Simulation summary

Sb2RuFeO6 in R3 by CHGNet 0.3.0 (machine-learned potential) (remark: without LO-TO splitting) → highest optical phonon frequency at Γ 557 cm-1